{"compound": "Q³ α-cristobalite SiO2(101) surface (4.9 SiOH nm⁻²)", "system": "band of the O-H stretch of OH bonded to Hf (the highest in wavenumber of 3 such; one mode per cell) at the reacting site before the step Hf-O-H* + SiH(NMe2)3 → Hf-O-SiH(NMe2)2* + HNMe2 (earlier: HfCl4 binds at O-H and loses Cl as HCl, then H2O replaces the grafted group's Cl with OH, releasing HCl (three times)), 1.6 nm² supercell", "method": "rev-vdW-DF2", "mean length of the stretching bonds [Å]": 0.964}